Formula  Functional  Hirshfeld charge on W in the product [e]  Partial charge on the reaction-site silicon of the product (Hirshfeld) [e]
vapor-phase Si2H6 addition to WOF4 producing W(SiH3O)(SiH3)F4  ωB97X-D3(BJ)  0.81  0.43